Computed values

Task: estimate the hybrid DFT (HSE06) result for Y on Hf's site next to a vacancy of O in HfO2 in Pca21 (charge +2, spin 1/2, on the O site with 3 Hf at a mean 2.10 Å, about C1 symmetry, nucleus: Hf with 7 O at 2.01 to 2.25 Å, 3.09 Å from the atom with the most spin) (remark: the electron may be partly the host's own; the isotropic part lacks core polarization).
Answer: isotropic hyperfine coupling constant of ¹⁷⁷Hf -6.55 MHz and ¹⁷⁷Hf anisotropic hyperfine parameter b (A∥ = a + 2b) -0.17 MHz